DFT results

GGA-PBEsol run on PbTe [P6₃/mmc], biaxially strained by -1.2% in the (112̄0) plane finished: softest optical mode frequency at q = 0 (negative if unstable) = 40.79 cm^-1